Compound; Symmetry; Method; Remark; Formation energy from the elements [eV atom⁻¹]
monoclinic ZrNbSe₄; P2/m; r2SCAN meta-GGA; doubtful: it includes the strain energy of another functional's geometry; -1.23
orthorhombic Ta₂CN; Cmc2₁; PET-OMAD-S (machine-learned potential); -; -0.86
tetragonal Hf₂CN; I4₁/amd; LAK; -; -1.54
NaZnCl3; R-3; DFT-LDA; -; -1.65
hexagonal BaAu; P6₃/mmc; HSE06 hybrid DFT; -; -0.60
Bi2STeSe; P2/m; r2SCAN+rVV10; -; -0.41
tetragonal MgZr₂Si; P4/mmm; HSE06 hybrid DFT; -; -0.29
Fe2Pd3Zn; P4/mmm; SevenNet-l3i5 (machine-learned potential); -; -0.23
hexagonal SrZn₃Ag₂; P6/mmm; HSE06 hybrid DFT; doubtful: it includes the strain energy of another functional's geometry; -0.20
triclinic Bi₂Sb₄As₃Se₃; P1̄; GGA-PBEsol; -; -0.06
cubic PdLiIn₂; Fm3̄m; r2SCAN meta-GGA; -; -0.52
monoclinic Mg₂Sn₄Te₂SSe₃; Cm; MACE-MPA-0 (machine-learned potential); -; -0.59
orthorhombic Sr₂BeP₂; Cmc2₁; DFT-LDA; doubtful: it includes the strain energy of another functional's geometry; -0.93
trigonal PtTa₂S₃Se₃; P3m1; r2SCAN+rVV10; -; -0.86
orthorhombic KRb₃Br₂Cl₂F₄; Amm2; r2SCAN+D3(BJ)-ATM; doubtful: it includes the strain energy of another functional's geometry; -2.07
Nb2PtAl3; P63/mmc; DFT-LDA; -; -0.70
monoclinic MgVO₂; C2/m; WC; doubtful: it includes the strain energy of another functional's geometry; -2.23
tetragonal AlLa₂Y; P4mm; MACE-MPA-0 (machine-learned potential); -; -0.19
rhombohedral GaAl₄P₂As₃; R3m; DFT-LDA; doubtful: it includes the strain energy of another functional's geometry; -0.48
cubic Sc₆AlGaN₂; Fm3̄m; rSCAN; doubtful: it includes the strain energy of another functional's geometry; -1.27
hexagonal TaCuGe; P6₃/mmc; SOGGA; -; -0.10
cubic MgHfIrZn; F4̄3m; r2SCAN-L; -; -0.53
trigonal BaSrZn₂Ge₂; P3̄m1; rSCAN; doubtful: it includes the strain energy of another functional's geometry; -0.59
orthorhombic RhCu₂; Immm; MS1; -; 0.12